Mo₃PdPtN (space group P2₁3) by r2SCAN meta-GGA → R at λ = 450 nm 64 %, R at λ = 550 nm 65 %, R at λ = 633 nm 65 %, R at λ = 650 nm 65 %
Sc₂Cu₂Al (space group P4/mbm) by r2SCAN meta-GGA → R at λ = 450 nm 54 %, R at λ = 550 nm 55 %, R at λ = 633 nm 51 %, R at λ = 650 nm 53 %
VPdCu (space group P4/nmm) by r2SCAN meta-GGA → R at λ = 450 nm 59 %, R at λ = 550 nm 64 %, R at λ = 633 nm 61 %, R at λ = 650 nm 61 %
La₂Ir₉B₆ (space group P6/mmm) by r2SCAN meta-GGA → R at λ = 450 nm 43 %, R at λ = 550 nm 43 %, R at λ = 633 nm 44 %, R at λ = 650 nm 45 %
Ni₂RhZn₄ (space group I4/mmm) by r2SCAN meta-GGA → R at λ = 450 nm 47 %, R at λ = 550 nm 62 %, R at λ = 633 nm 65 %, R at λ = 650 nm 65 %
Ba₂MgZn₄In₃ (space group P4̄m2) by r2SCAN meta-GGA → R at λ = 450 nm 55 %, R at λ = 550 nm 56 %, R at λ = 633 nm 55 %, R at λ = 650 nm 55 %
Sb2Se (space group P2/m) by r2SCAN+rVV10 → R at λ = 450 nm 78 %, R at λ = 550 nm 75 %, R at λ = 633 nm 72 %, R at λ = 650 nm 72 %
La₂Pd₂SbP (space group P6̄m2) by r2SCAN meta-GGA → R at λ = 450 nm 38 %, R at λ = 550 nm 46 %, R at λ = 633 nm 48 %, R at λ = 650 nm 49 %